Calculated properties

a-HfO2/a-SiO2 stack, Hf atom (bonded to 5 O at 1.95 to 2.20 Å and 1 H at 2.02 Å; bonded to the added H; 0.8 Å into the amorphous HfO2 from the interface) at an O vacancy with added H (charge +1; 1.2 Å into the amorphous HfO2 from the interface) in a stack | r2SCAN ΔSCF on HSE06 geometries (remark: atoms' shifts narrowly missed their lab check; one small model of the interface; the frozen core made Hf's shifts 21% too large in test molecules) | Hf 4f BE shift (reference: mean peak position inside the amorphous HfO2, defect absent): 0.32 eV